First-principles data

Crystal	Space group	Functional	Mean distance from As to its 4 nearest neighbours [Å]
Al2GaSbAs2	P1	HSE	2.479